At the DFT (PBEsol) level, a neutral W vacancy (next to 4 Ta, 1 V and 9 W) in TaVW4 (P4/mmm) (24-atom cell) shows an electronic density of states near the Fermi level (within about 0.4 eV) of 0.636 states/eV per atom.
According to DFT (PBEsol), RuY2LaCa (P4/mmm, no. 123) has an electronic density of states near the Fermi level (within about 0.4 eV) of 1.079 states/eV per atom.
At the hybrid DFT (HSE06) level, v_Ni⁰ in InAuNi2 (P4/mmm, no. 123) (32-atom cell) (remark: doubtful: the average over energy may be far from the value at the Fermi level itself, and can even change the other way) shows an electronic density of states near the Fermi level (within about 0.4 eV) of 0.275 states/eV per atom.
According to hybrid DFT (HSE06), AuPdCs2O4 (Amm2, no. 38) has an electronic density of states near the Fermi level (within about 0.4 eV) of 0.343 states/eV per atom.
According to hybrid DFT (HSE06), P substituting for N in Ti3ZnN (Cmcm) (1 in 6) has an electronic density of states near the Fermi level (within about 0.4 eV) of 0.419 states/eV per atom.
At the WC level, Pt_Sn⁰ in SnPt6Ti (P4/mmm, no. 123) (32-atom cell) shows an electronic density of states near the Fermi level (within about 0.4 eV) of 0.592 states/eV per atom.
According to r²SCAN+SOC, v_P⁰ in Al5Ba5P (P-6m2, no. 187) (44-atom cell) has an electronic density of states near the Fermi level (within about 0.4 eV) of 0.432 states/eV per atom.
At the MS-PBEl level, v_Hf⁰ in AlHfC2 (P4/mmm, no. 123) (32-atom cell) shows an electronic density of states near the Fermi level (within about 0.4 eV) of 0.512 states/eV per atom.
According to DFT (r2SCAN), Y8SbB18 (C2/c, no. 15) (far pair) has an electronic density of states near the Fermi level (within about 0.4 eV) of 0.248 states/eV per atom.
According to r²SCAN+rVV10, Fe_Nb in Nb4O5 (P4_2/nmc, no. 137) (1 in 16) (remark: doubtful: the cells may be in different spin or electronic states, so their differences needn't come from the stated change) has an electronic density of states near the Fermi level (within about 0.4 eV) of 0.214 states/eV per atom.
At the DFT (PBEsol) level, NiPtSr2O6 (R-3, no. 148) shows an electronic density of states near the Fermi level (within about 0.4 eV) of 0.650 states/eV per atom.
According to rev-vdW-DF2, AlCuPtIr (F-43m, no. 216) (remark: doubtful) has an electronic density of states near the Fermi level (within about 0.4 eV) of 0.403 states/eV per atom.
At the DFT-LDA level, Mo5Hf5Ge6 (P321, no. 150) shows an electronic density of states near the Fermi level (within about 0.4 eV) of 0.691 states/eV per atom.
According to LAK, VNbHf4Ge4 (P4/m, no. 83) has an electronic density of states near the Fermi level (within about 0.4 eV) of 0.472 states/eV per atom.
According to DFT (r2SCAN), Mo3SnS6Se2 (P3m1) has an electronic density of states near the Fermi level (within about 0.4 eV) of 0.058 states/eV per atom.
At the DFT-LDA level, GeSi3C3Sn (P3m1, no. 156) shows an electronic density of states near the Fermi level (within about 0.4 eV) of 0.130 states/eV per atom.